PBEsol predicts that Mn₄HgPb (No. 187) (biaxially strained by -1.2% in the (101̄0) plane) (remark: doubtful) has an energy relative to the unstrained cell of 2.590 meV/atom. SevenNet-0 (machine-learned potential) gives Co3Pt2Cu3Al8 (Pmm2) (+2.4% biaxial strain in the (001) plane) an energy relative to the unstrained cell of 2.579 meV/atom and a mean in-plane stress, positive in tension of 1.168 GPa.